DFT results

amorphous In-Ga-Zn-O (In:Ga:Zn = 4:2:3), H atom (of a hydroxyl; nearest O at 0.997 and 1.74 Å; its O has In at 2.26 Å (which has 5 O), In at 2.27 Å (6 O), In at 2.31 Å (4 O)) at an O vacancy holding two H (charge +2; as one H on metal and a hydroxyl; the missing O was bonded to 3 In; nearest metals In at 2.0 Å, In at 2.2 Å, In at 2.2 Å, Ga at 3.0 Å and Zn at 3.1 Å)
functional: r²SCAN
remark: such values missed their lab check, which had only other elements; a learned potential made the glass
C_Q(²H): 0.201 MHz
EFG asymmetry parameter η: 0.07

first transition state in the aqueous cleavage of the Si-Si bond of SiH2(OH)-SiH2BH3⁻ (a cluster model of boron-doped silicon) by F⁻, 3 further explicit waters, etchant at 1 mol/L, associative path; at this point: Si-F forms
functional: ωB97M-V/SMD//B3LYP-D4
remark: continuum solvation is poor at so high a charge
Si-Si Wiberg bond order (bond to the leaving group): 0.96
net atomic charge of the silicon centre from intrinsic atomic orbitals: 0.84 e
intrinsic atomic orbital (IAO) charge of the departing silicon: 0.30 e
Wiberg bond order of the Si–F bond being formed: 0.15

vacant O site near the interface of (001)-oriented monoclinic HfO2 on amorphous SiO2, depth 5.9 Å into m-HfO2 measured from interface 2, 3 Hf neighbours
functional: HSE
remark: one site in one model; this method missed its lab check
Hubbard U of the defect level, U_eff, with q = +1 as the middle charge state: 0.40 eV
Hubbard U of the defect level, U_eff, with q = 0 as the middle charge state: 1.22 eV
Hubbard U of the defect level, U_eff, with q = -1 as the middle charge state: 0.16 eV

gas-phase reaction TiMe(OMe)3 → TiMe(OMe)2 + OMe
functional: r2SCAN-D4//PBE0-D3(BJ)
remark: not checked against measurements
ΔH_diss(298 K) of the bond: 423.8 kJ mol⁻¹

clean (110) facet of Mo, reaction AlEt3 → AlEt2* + Et* (AlEt3 = triethylaluminium) at a full inhibitor layer of aniline (bound by aniline → C6H6N* + ½ H2; 2.6 per nm²), less one molecule per cell,, surface cell area 1.54 nm², p = 10 Pa
functional: transition-state theory on r2SCAN+rVV10
remark: not checked against measurements; an unconfirmed saddle; the product can fall back, so it assumes a further step that takes 1 s; with estimated vibrations
log10 of the net rate per site in s⁻¹ at 150 °C, for this reaction in the absence of competing ones: -0.5
log10 of the net rate per site in s⁻¹ at 250 °C, for this reaction in the absence of competing ones: -0.3
log10 of the net rate per site in s⁻¹ at 350 °C, for this reaction in the absence of competing ones: -0.1

B at the Σ3(111)[1-10] coherent twin boundary in fcc Cu, interstitial impurity, 6.02 impurity atoms per nm²
functional: PBEsol + Landauer transport
remark: the same calculation in r2SCAN missed its lab check on pure metals' clean boundaries; the solute hardly binds there; the solute's site lies off the boundary plane; may not be converged
solute-induced increase in specific grain boundary resistance: 0.266 fΩ m²
RA product: 0.292 fΩ m²
1 − T̄ (T̄ = mean electron transmission probability): 24.6 %
Landauer conductance per unit area: 0.8409 ×10¹⁵ S/m²

product complex of the gas-phase ligand exchange Al(CH3CH(CH3)O)(CH3)2 + SiH2Cl2 → Al(CH3CH(CH3)O)(CH3)Cl + SiH2ClCH3, S = 0
functional: PW6B95-D3(BJ)//ωB97X-D3(BJ)
remark: not checked against measurements
enthalpy at 298 K with respect to the infinitely separated reactants: -124.0 kJ mol⁻¹

amorphous In-Ga-Zn oxide (In:Ga:Zn = 2:1:1), Zn atom (bonded to 4 O at 1.92 to 2.01 Å), defect-free, quenched sample 3
functional: HSE06 on r2SCAN geometries
remark: such values missed their lab check; a learned potential made the glass
⁶⁷Zn quadrupolar coupling constant C_Q: 26.9 MHz

otherwise clean Si(001)-2×1, with one Ga atom in the nearest like top site that isn't bonded to the site, reaction Cl* + H* → HCl(g) (recombinative desorption) at neighbouring atoms of two dimers in one row (Si-Cl and Si-H), 2.36 nm² cell
functional: r2SCAN+rVV10
remark: this method missed its lab check on barriers; the saddle may be that of another motion
barrier height: 2.53 eV
reverse barrier from the adsorbed products: 0.11 eV
maximum uphill energy along the full pathway through desorption, from any state to any later one: 2.80 eV

bond-breaking step that turns adsorbed CH3NHC into adsorbed CH3NC plus hydrogen adatom on Al/Co-terminated CoAl(110)
functional: harmonic transition-state theory on r2SCAN+rVV10//rev-vdW-DF2
remark: the same calculation in rev-vdW-DF2 missed its lab check on barriers; the slab's lower magnetic state isn't used
log10(kf/s⁻¹) at 200 °C: 0.3
log10(kf/s⁻¹) at 300 °C: 2.5
log10(kf/s⁻¹) at 400 °C: 4.1
log10 of the reverse reaction rate per site in s⁻¹ at unit coverages and 300 °C: -0.9

diamond cubic silicon [Fd-3m], C_Si-Cr_i complex, charge 0, Cs symmetry, local vibrational mode: the 2nd highest of 2 found about its light atoms
functional: r²SCAN
remark: further local modes may be missing
harmonic vibrational wavenumber: 641 1/cm
ω_harm (64-site cell, 1 k-point): 628 1/cm
harmonic vibrational wavenumber after ¹²C → ¹³C isotopic substitution of the defect's C: 622 1/cm

free-standing (110) slab of tetragonal (P42/nmc) HfO2 with 6 cation layers, indexed using lattice constants 3.6 × 3.6 × 5.2 Å, double-sided O adsorption as peroxo species, +2 O per face per lateral cell of 26 Å²
functional: PBEsol on r2SCAN+rVV10 geometries
remark: not checked against measurements
surface formation energy (mean of both faces, relative to the crystal and free O2 at 0 K): 1.68 J/m²
E_form from bulk monoclinic P21/c and free molecular O2 at 0 K: 589.6 meV per cation
relative energy of the parent bulk polymorph, referenced to bulk monoclinic P21/c: 134.8 meV per cation
vacuum-level difference ΔE_vac between the two sides (absolute value): 0.01 eV

rutile TiO2 supercell (8 formula units) with 1 Si substituting for Ti, stress-free, space group C2/m, the ideal rutile cell's axes a ≤ b
functional: GGA-PBEsol
remark: not checked against measurements
lattice parameter a: 4.551 Å
lattice constant b: 4.551 Å
lattice parameter c: 2.913 Å
unit-cell volume per formula unit (V/Z): 30.16 Å³
max(abs(α − 90°), abs(β − 90°), abs(γ − 90°)): 0.3 degrees

amorphous Ga-Zn oxide (Ga:Zn = 1:5), Zn atom (neighbours O at 1.93, 1.93 and 1.99 Å; nearest metal Zn at 2.53 Å; 2.21 Å from the defect) at an O vacancy (charge +1; the missing O was bonded to 5 Zn; nearest metals Zn at 2.2 Å, Zn at 2.2 Å, Zn at 2.3 Å, Zn at 2.4 Å and Zn at 2.7 Å)
functional: HSE06 on r2SCAN geometries
remark: a learned potential made the glass; it may ionize in a larger cell; this form is never the stable one in HSE06
l = 0 component of the spin population in the atom's PAW augmentation sphere: 0.033 electrons
p contribution to the atom's net spin in its projector augmented-wave (PAW) sphere: 0.038 electrons
on-site d spin population (PAW sphere): 0.017 electrons

gaseous GaFBr2, name: dibromofluorogallium
functional: ωB97X-D3(BJ)
Ga–F separation: 1.741 Å
central atom–ligand distance d(Ga–Br): 2.241 Å
θ(Br–Ga–Br): 124 degrees
Br–Ga–F valence angle: 118 degrees

0.25 ML O(hcp)/Ru(0001)-(2×2), surface Ru atom (bonded to 9 Ru, and to C of the adsorbate; 1.2 Å below the adsorbate-free surface's top heavy atom) beside the adsorbed product of the step Pt(MeCp)Me3 → C9H15Pt* + H* (Pt(MeCp)Me3 dissociates at a C-H bond of the ring's methyl), θ = 0.99 nm⁻²
functional: RPBE ΔSCF on r2SCAN+rVV10 geometries
remark: its lab check passed, but had no case like this; the product may have lower forms
Ru 3d5/2 XPS peak position on a Fermi-referenced binding-energy scale calibrated with one measured line: 279.58 eV
ruthenium 3d5/2 core-electron binding energy shift (ΔCEBE) from the same level in the substrate: -0.41 eV

2H-tungsten disulfide [P6_3/mmc], Sr_W center
functional: r2SCAN+rVV10
remark: a lower state may be missing; the spin is unsure
unpaired electron count at charge -1: 1
m_loc(Sr), q = -1, PAW-sphere projection: 0.05 μB

gas-phase dissociation AlMe2(OiPr) → AlMe2 + OiPr
functional: CCSD(T)//ωB97X-D3(BJ)
remark: not checked against measurements
bond dissociation energy D_0: 5.18 eV

α-cristobalite SiO2(101) with 4.9 Cl per nm², reaction BuSH → SBu* + H* (by S-H scission, opening one of the surface's Si-O bonds; BuSH = butanethiol), 1.63 nm² cell, gas at 10 Pa
functional: transition-state theory on optB88-vdW//r2SCAN+rVV10
remark: r2SCAN+rVV10 missed its lab check on sticking probabilities; a lower path may exist; the product can fall back, so it assumes a further step that takes 1 s; with estimated vibrations
log10 of the net rate per site in s⁻¹ at 150 °C, for this reaction in the absence of competing ones: -25.4
log10 of the net rate per site in s⁻¹ at 250 °C, for this reaction in the absence of competing ones: -23.3
log10 of the net rate per site in s⁻¹ at 350 °C, for this reaction in the absence of competing ones: -21.8
log10 of the net rate per site in s⁻¹ at 450 °C, for this reaction in the absence of competing ones: -20.8

Ag in place of one Si atom 1.4 Å below the Si-terminated MnP-type RhSi(011) surface, axes b < a < c, Ag relaxes off the site
functional: RPBE on rescaled rev-vdW-DF2 geometries
remark: the same calculation in rev-vdW-DF2 missed its lab check on pure metals
reaction energy ΔE for host + Ag(s) → Ag-substituted host + Si(s): 2.45 eV
impurity segregation energy, E(this site) − E(same site type 4.2 Å deep): -0.98 eV

free-standing (001) slab of tetragonal (P42/nmc) ZrO2 with 3 cation layers, indexed with a = 3.6 Å, b = 3.6 Å, c = 5.2 Å, no adsorbates
functional: LDA on r2SCAN+rVV10 geometries
remark: not checked against measurements
surface formation energy (mean of both faces): 1.61 J/m²
energy difference E − Em (m: bulk monoclinic P21/c phase): 919.5 meV per cation
relative energy of the parent bulk polymorph, referenced to bulk monoclinic P21/c: 54.7 meV per cation
vacuum-level difference ΔE_vac between the two sides (absolute value): 0.01 eV

the reaction Ti(C2H5)CpCl2* → TiCpCl2* + C2H5* on Al-terminated Al3Ti(110)
functional: harmonic transition-state theory on rev-vdW-DF2
remark: this method missed its lab check on barriers; the barrier may be far too high, as the path may not begin at the reactant's lowest pose
log10 of the reverse reaction rate per site in s⁻¹ at unit coverages and 300 °C: -2.0

CHCHCHC adsorbed on Rh(111) precovered with 4.0 N per nm², 1.01 nm² cell
functional: r2SCAN+rVV10//rev-vdW-DF2
remark: the same calculation in rev-vdW-DF2 missed its lab check on clean surfaces; the layer rearranges into a higher form than its reference, and a lower one may exist; the slab's lower magnetic state isn't used
formation energy (reference species: CH4(g), H2(g)): 4.68 eV
ΔΔE_ads vs. clean surface (positive = weaker binding): 0.67 eV

TiN(111), with a full layer of O in the places of the next N, after adsorbing 9.7 F per nm², 0.93 nm² cell
functional: RPBE//r2SCAN+rVV10
remark: a rebuilt layer, which a real surface needn't reach
Φ: 6.25 eV
Φ(modified) − Φ(unmodified): 0.88 eV

gas-phase reaction Zr(OMe)3(OiPr) → Zr(OMe)2(OiPr) + OMe
functional: ωB97M-V//PBE0-D3(BJ)
remark: not checked against measurements
ΔH_diss(298 K) of the bond: 465.3 kJ mol⁻¹
Gibbs free energy change of the reaction at 298 K and 1 bar: 412 kJ mol⁻¹
Gibbs free energy change of the reaction at 500 K and 1 bar: 372 kJ mol⁻¹
Gibbs free energy change of the reaction at 700 K and 1 bar: 331 kJ mol⁻¹

clean W(110) single-crystal surface, ordered monolayer of the thiol C12H26S (R-SH → RS* + ½ H2, R = dodecyl), coverage 4.04 molecules nm⁻², 2 per surface cell
functional: BEEF-vdW on rev-vdW-DF2 geometries
remark: this kind of calculation missed its lab check; such changes were mostly too negative
WF shift vs. uncoated substrate: -1.97 eV

gaseous GeMe3(OSiH3)
functional: PBE0-D3(BJ)
permanent electric dipole moment: 2.19 D
highest occupied molecular orbital (HOMO) energy: -7.88 eV
calculated HOMO-LUMO energy gap: 7.51 eV
ZPVE: 365.6 kJ mol⁻¹
S⦵(298 K): 447 J/(mol K)
harmonic frequency of the mode with the highest IR intensity: 1013 1/cm

gas-phase dissociative ionization e⁻ + Co(allyl)(CO) → Co(allyl)⁺ + CO + 2 e⁻
functional: CCSD(T)//ωB97X-D3(BJ)
remark: not checked against measurements
0 K thermochemical threshold energy: 8.57 eV

acid hydrolysis of the Si–O bond in Si(OH)3-OPO(OH)2 (a cluster model of phosphosilicate glass) by H3O⁺ in aqueous solution, explicit solvation by 3 further H2O, 1 mol dm⁻³ etchant, by an associative mechanism
functional: DLPNO-CCSD(T)/CBS//B3LYP-D4 plus ωB97M-V/SMD solvation
remark: this method missed its lab check; the change with temperature is unreliable; probably too high, as the hydronium must stay beside the bond
log10 of the per-bond transition state theory rate in s⁻¹ at 80 °C in 1 M etchant: 1.3
log10 of the per-bond transition state theory rate in s⁻¹ at 160 °C in 1 M etchant: 1.2

orthorhombic (oIII, Pca2_1) HfO2 with 1.56% of its oxygen sites left vacant without charge compensation, (001) film at +2% biaxial strain, Hf32O63 cell, lowest unconstrained path found for polarization reversal in 32 formula units
functional: r²SCAN
remark: not checked against measurements; the path passes a structure below both polar states; the saddle is unconfirmed; its saddle is one of uniform reversal; a path that begins at a vacancy wasn't tried
ferroelectric switching barrier: 23.1 meV per formula unit

amorphous InGaZnO4 of low density (5.24 g/cm³), Zn atom (with a share of the trapped electrons; neighbours O at 1.91 and 1.97 Å; nearest metal In at 2.63 Å; 1.79 Å from the defect) at an O vacancy (charge 0; the missing O was bonded to 1 In and 3 Zn; nearest metals Zn at 1.8 Å, In at 1.9 Å, Zn at 2.3 Å and Zn at 2.7 Å)
functional: r2SCAN ΔSCF
remark: not checked against measurements; a learned potential made the glass
Zn 2p core-level shift (CLS) from the mean Zn binding energy in the pristine film: 0.42 eV

bond-breaking step that turns adsorbed SiCl3 into adsorbed SiCl2 plus chlorine adatom on Co/Si-terminated CoSi(100)
functional: harmonic transition-state theory on r2SCAN+rVV10//rev-vdW-DF2
remark: the same calculation in rev-vdW-DF2 missed its lab check on barriers; the slab's lower magnetic state isn't used
log10(kf/s⁻¹) at 200 °C: 11.9
log10(kf/s⁻¹) at 300 °C: 12.1
log10(kf/s⁻¹) at 400 °C: 12.2
log10 of the reverse reaction rate per site in s⁻¹ at unit coverages and 300 °C: 11.3